- cluster of 6 platinum atoms on the otherwise adsorbate-free (110) face of rutile TiO2, lowest-energy 3D or upright configuration: r2SCAN+rVV10 (remark: depends on the slab's thickness) minimum Pt–Pt distance within the cluster 2.52 Å, min. distance to a surface oxygen atom 2.03 Å, q_B(cluster) 0.36 e, net spin magnetisation of the cluster by Hirshfeld partitioning 0.0 μB, adhesion energy of the cluster to the support, without cluster relaxation energy (positive = attractive) 7.22 eV